According to r2SCAN, SrMgPt2Al (space group I-4m2) has a states at the Fermi level of 0.39 per eV per atom. At the r2SCAN level, YbNi<sub>4</sub>Tl (space group F-43m, #216) shows a states at the Fermi level of 0.81 per eV per atom. At the r2SCAN level, Zr<sub>3</sub>Pd<sub>4</sub>Ga<sub>4</sub> (space group Immm, #71) shows a states at the Fermi level of 0.53 per eV per atom. According to r2SCAN, Ti<sub>5</sub>VC<sub>4</sub> (space group C2/m, #12) has a states at the Fermi level of 0.67 per eV per atom. At the r2SCAN level, La3Au2Zn (space group Cmmm) shows a states at the Fermi level of 0.70 per eV per atom. According to r²SCAN+rVV10, La6BiSe3S2 (space group C2/m) has a states at the Fermi level of 0.55 per eV per atom. At the r2SCAN level, Ti<sub>4</sub>WC<sub>5</sub> (space group R-3m, #166) shows a states at the Fermi level of 0.20 per eV per atom. At the r2SCAN level, HfPdGa2 (space group Cmcm) shows a states at the Fermi level of 0.42 per eV per atom.